First-principles data

r2SCAN ΔSCF on r2SCAN+rVV10 geometries run on bare (0001)-oriented ruthenium surface, surface Ru atom (bonded to 9 Ru, and to C of the adsorbate; 0.1 Å above the adsorbate-free surface's top heavy atom) beside intact adsorbed CO, adsorbate coverage of 0.99 per nm² finished: ruthenium 3d5/2 electron binding energy below the Fermi level after calibration against a single experimental peak = 279.91 eV, Ru 3d5/2 binding energy shift relative to the substrate peak = -0.09 eV, initial-state contribution to the Ru 3d5/2 core-level shift relative to the substrate peak = -0.24 eV, Ru 3d5/2 XPS shift due to final-state effects, measured from the substrate's own peak = 0.15 eV